DFT results

[ωB97M-V//ωB97X-D3(BJ)] the gas-phase ion-pair formation e⁻ + Ge(allyl)2 → Ge(allyl)⁺ + allyl⁻ + e⁻ (remark: not checked against measurements): thermodynamic threshold energy at 0 K = 8.09 eV
[PBE0-D3(BJ)//ωB97X-D3(BJ)] gas-phase dissociative electron attachment e⁻ + ZnEt2 → ZnEt + C2H5⁻ (remark: not checked against measurements): thermodynamic threshold energy at 0 K = 3.04 eV
[r2SCAN-D4//ωB97X-D3(BJ)] gas-phase dissociative electron attachment e⁻ + GaCl(NMe3) → GaCl⁻ + NMe3 (remark: not checked against measurements): thermodynamic threshold energy at 0 K = 0.28 eV
[B2GP-PLYP-D3(BJ)//ωB97X-D3(BJ)] gas-phase dissociative ionization e⁻ + GeH3(SMe) → GeH2(SMe) + H⁺ + 2 e⁻ (remark: not checked against measurements): thermodynamic threshold energy at 0 K = 16.93 eV